Simulation summary

According to PBEsol ΔSCF on r2SCAN+rVV10 geometries, a Cl atom (bonded to Zr) of intact adsorbed ZrCl4 on bare Ir(111) (coverage 0.98 per nm²) (remark: not checked against measurements) has a chemical shift of the chlorine 2p3/2 binding energy relative to chlorine bonded to zirconium in ZrCl4 vapour, corrected by adding the work function of the adsorbate-free surface of -2.31 eV.
According to PBEsol ΔSCF on r2SCAN+rVV10 geometries, a Cl atom (bonded to 2 Zn of the surface) of the adsorbed product of the step HfCl4 → HfCl3* + Cl* on bare wurtzite ZnO(10-10) (coverage 0.75 per nm²) (remark: not checked against measurements; the product may have lower forms) has a Cl 2p3/2 XPS chemical shift referenced to the Cl atom bonded to Hf in the free HfCl4 molecule of -2.55 eV.
According to HSE06 ΔSCF on r2SCAN+rVV10 geometries, a Cl atom (in Cl4Mo; bonded to Mo) of the adsorbed product of the step O-H* + MoCl5 → O-MoCl4* + HCl on hydroxylated monoclinic HfO2(-111) surface (2.3 terminal OH/nm², 2.3 bridging OH/nm²) (coverage 0.76 per nm²) (remark: not checked against measurements; the product may have lower forms) has a Cl 2p3/2 XPS chemical shift referenced to the Cl atom bonded to H in the free HCl molecule of -4.05 eV.
According to HSE06 ΔSCF on r2SCAN+rVV10 geometries, a Cl atom (in Cl3Hf; bonded to Hf; one of 3 alike) of the adsorbed product of the step HfCl4 → HfCl3* + Cl* on bare Si(100) in the p(2×2) buckled-dimer reconstruction (coverage 0.85 per nm²) (remark: not checked against measurements; the product may have lower forms) has a Cl 2p3/2 XPS chemical shift referenced to the Cl atom bonded to Hf in the free HfCl4 molecule of -2.62 eV.